Ru(PF₃) adsorbed on CsCl-type RuSi(110) with Ru/Si termination | rev-vdW-DF2 | shortest bond from adsorbate Ru to surface Si: 2.27 Å | shortest bond from adsorbate Ru to surface Ru: 2.71 Å | Ru-P bond length within the adsorbate: 2.22 Å | F-P bond length within the adsorbate: 1.59 Å